DFT results

CH₃O* on Rh(111) bearing 2.5 pre-adsorbed N,N′-dimethylacetamidinate (Me-amd) ligands per nm², 1.57 nm² cell, Me-amd: N,N'-dimethylacetamidinate / rev-vdW-DF2 / smallest bond length between O of the adsorbate and Rh of the surface 2.12 Å / length of the C–H bond in the adsorbed state 1.11 Å / length of the C–O bond in the adsorbed state 1.42 Å